According to DFT (r2SCAN), wurtzite AlN co-doped with 12.5% Mg and 12.5% Hf on the cation sublattice, with the dopants forming complete columns along the c axis (fully relaxed Al₃₆Mg₆Hf₆N₄₈ supercell, single-domain) (remark: the same calculation in r2SCAN+rVV10 missed its lab check) has a piezoelectric strain constant d33 of 9.9 pm/V, a piezoelectric strain constant d31 of -3.8 pm/V, a piezoelectric strain constant d15 of -2.4 pm/V and a film piezoelectric modulus d33,f under substrate clamping, along c of 6.87 pm/V.
According to rev-vdW-DF2, the band of the O-H stretch of hydrogen-bonded OH bonded to Si (the 3rd highest in wavenumber of 3 such; one mode per cell) at the reacting site after the step O-H* + SiMe3(NMe2) → O-SiMe2(NMe2)* + CH4 on amorphous SiO2 with 4.1 OH per nm² (1.5 nm² cell) (remark: such values missed their lab check in r2SCAN+rVV10; one small patch, and a learned potential made the glass; the product may have lower forms) has a harmonic normal-mode frequency of 2176 cm-1.
According to DFT (r2SCAN), a Zn atom (bonded to 4 O; 2.80 Å from the defect) at interstitial H (charge +1; as a hydroxyl; nearest metals Ga at 2.4 Å, Ga at 2.5 Å, Ga at 2.5 Å, Ga at 2.6 Å and Zn at 2.8 Å) in a-InGaZnO₄ (low density, 5.24 g/cc) (remark: not checked against measurements; a learned potential made the glass; without the cell's charged background, about 0.2 eV higher per unit of positive charge; with the core hole its sign may differ) has a Zn 1s BE shift (initial state only) vs. mean Zn BE of the defect-free film of 0.35 eV and a Zn 1s binding energy shift without final-state effects, relative to the same atom in the absence of the defect of 0.42 eV.
According to r²SCAN + Boltzmann transport with a constant mean free path, Y₃Au₂ (space group P4/mbm) (r²SCAN geometry) (remark: this method missed its lab check; the bands' parts of the mean Hall coefficient nearly cancel, so unequal scattering could change even its sign) has an ordinary Hall coefficient R0 at 295 K in a weak field parallel to a (negative for electron-like carriers) of -3.88 ×10⁻¹⁰ m³/C, a low-field ordinary Hall coefficient RH at 295 K for B ∥ c of 14.6 ×10⁻¹⁰ m³/C and an orientationally averaged weak-field ordinary Hall coefficient at 295 K of 2.27 ×10⁻¹⁰ m³/C.